| Compound | Case | Functional | Remark | C 1s binding energy (referenced to the vacuum level of the adsorbate-free surface, calibrated to one measured line) [eV] |
|---|---|---|---|---|
| clean monoclinic HfO2(-111) surface | C atom (in C4H9O; bonded to O and 3 C) of reacted tBuOH (split into C4H9O (on Hf) and H (on O)), 0.76 nm⁻² coverage | r2SCAN ΔSCF on r2SCAN+rVV10 geometries | its lab check passed, but had no case like this; other products may be lower | 291.48 |
| α-cristobalite SiO2(101) with 4.9 single silanols per nm² | C atom (in CH5O3Si; bonded to 3 H and Si) of the adsorbed product of the step O-SiH2Me* + O3 → O-SiHMe(OOOH)* (earlier: SiH3Me binds at O-H and loses H as H2), coverage 0.61 per nm² | r2SCAN ΔSCF on r2SCAN+rVV10 geometries | its lab check passed, but had no case like this; the product may have lower forms | 289.89 |
| surface-hydroxylated (0001) α-Al2O3 (areal density of bridging OH = 15.3 nm⁻²) | C atom (bonded to N and 3 C) of intact adsorbed Ta(NtBu)(NMe2)3, 0.73 nm⁻² coverage | HSE06 ΔSCF on r2SCAN+rVV10 geometries | its lab check passed, but had no case like this | 290.01 |